r²SCAN gives interstitially incorporated K in amorphous InGaZnO4 (q = +1 e, averaged over the simulation cells) (remark: a learned potential made the glass) a Bader charge on the potassium (K) atom before migration of 0.83 e, a net spin moment at the initial site of the migration path of 0 μB, a d_NN(K) in the initial state of migration of 2.52 Å and a strain energy of the glass in the initial state of migration of 1.18 eV.
r²SCAN gives an extra K atom in porous organosilicate dielectric (SiCOH) with 2 CH3 : 3 Si (q = +1 e, averaged over the simulation cells) (remark: the glass is a bond-switching model) a Bader charge on the potassium (K) atom before migration of 0.91 e, a net spin moment at the initial site of the migration path of 0 μB, a d_NN(K) in the initial state of migration of 2.76 Å and a strain energy of the glass in the initial state of migration of 0.33 eV.
r²SCAN+rVV10 gives one potassium atom on an unsupported, defect-free monolayer of 1T-SnS2 (at the relaxed adatom position) a QTAIM charge of K of 0.90 e and a distance of closest approach between K and S atoms of 3.13 Å.
r²SCAN (VASP) predicts that potassium interstitial at an intrinsic-type stacking fault with (111) fault plane in Ge (#227) (q = +1) has a net atomic charge of K from Bader analysis, lowest-energy site in the fault of 0.6 e, a minimum K–Ge separation for the most stable site within the fault of 2.809 Å, a net atomic charge of K from Bader analysis, far from the fault of 0.6 e and a shortest K–Ge bond length far from the fault of 2.695 Å.
r²SCAN predicts that interstitially incorporated K in amorphous SrTiO3 (q = +1 e, averaged over the simulation cells) (remark: a learned potential made the glass) has a Bader charge on the potassium (K) atom before migration of 0.82 e, a net spin moment at the initial site of the migration path of 0 μB, a d_NN(K) in the initial state of migration of 2.55 Å and a strain energy of the glass in the initial state of migration of 0.74 eV.
r²SCAN gives an extra K atom in amorphous Si3N4 (charge +1, mean over cells' lowest sites) (remark: a learned potential made the glass; the guest binds to a flaw of the glass in some cells) a QTAIM charge of K of 0.80 e and a net spin moment of 0 μB.
r²SCAN+rVV10 gives single K atom on freestanding 1T-HfS2 monolayer with one S vacancy in the top S layer (relaxed adsorption geometry, approach from above) a QTAIM charge of K of 0.88 e, a local magnetic moment on the K atom from Hirshfeld partitioning of 0.07 μB, a net spin moment of 1 μB, a distance of closest approach between K and S atoms of 3.25 Å and a distance of closest approach between K and Hf atoms of 3.96 Å.
r²SCAN+rVV10 gives single K atom on freestanding monolayer 1H-WSe2 with one W and three adjacent Se atoms removed from the upper face (relaxed adsorption geometry, approach from above) a QTAIM charge of K of 0.87 e, a local magnetic moment on the K atom from Hirshfeld partitioning of 0.01 μB, a net spin moment of 1 μB, a distance of closest approach between K and Se atoms of 3.36 Å and a distance of closest approach between K and W atoms of 3.70 Å.
r²SCAN predicts that interstitially incorporated K in amorphous WO3 (for q = +1, averaged over cells with only the lowest-energy site of each counted) (remark: a learned potential made the glass) has a QTAIM charge of K of 0.94 e and a net spin moment of 0 μB.
r²SCAN gives interstitially incorporated K in amorphous Nb2O5 (for q = +1, averaged over cells with only the lowest-energy site of each counted) (remark: a learned potential made the glass) a QTAIM charge of K of 0.88 e and a net spin moment of 0 μB.
r²SCAN+rVV10 gives a single K atom on free-standing graphene with a mono-H-terminated divacancy (4 rim atoms, one H each) (at the relaxed adatom position) a QTAIM charge of K of 0.91 e and a distance of closest approach between K and C atoms of 2.86 Å.
r²SCAN predicts that the Mg_{Si}–K_{i} center in α-quartz SiO2 (#154) (charge -1, atom: K with 9 O at 2.40 to 3.01 Å, 1 Mg at 2.80 Å and 2 Si at 3.04 to 3.08 Å, part of the defect) has a ground-state Bader charge of K of 0.82 e.
r²SCAN gives interstitially incorporated K in amorphous La2O3 (for q = +1, averaged over cells with only the lowest-energy site of each counted) (remark: a learned potential made the glass) a QTAIM charge of K of 0.80 e and a net spin moment of 0 μB.
r²SCAN predicts that an extra K atom in amorphous Al3O3N (charge +1, mean over cells) (remark: a learned potential made the glass) has a Bader charge on the potassium (K) atom before migration of 0.79 e, a net spin moment at the initial site of the migration path of 0 μB, a d_NN(K) in the initial state of migration of 2.48 Å and a strain energy of the glass in the initial state of migration of 0.71 eV.
r²SCAN+rVV10 predicts that one K adatom on free-standing monolayer h-BN with a Stone-Wales defect (relaxed adsorption geometry, approach from above) (remark: the atom heals the defect) has a QTAIM charge of K of 0.17 e, a local magnetic moment on the K atom from Hirshfeld partitioning of 0.76 μB, a net spin moment of 1 μB, a distance of closest approach between K and N atoms of 3.54 Å and a distance of closest approach between K and B atoms of 3.56 Å.
r²SCAN gives interstitially incorporated K in amorphous Zn2SiO4 (q = +1 e, averaged over the simulation cells) (remark: a learned potential made the glass) a Bader charge of K at the migration saddle point of 0.83 e, a total spin moment at the transition state (TS) of the hop of 0 μB, a shortest interatomic distance to K at the migration transition state of 2.44 Å and a strain energy of the glass at the transition state of migration of 2.93 eV.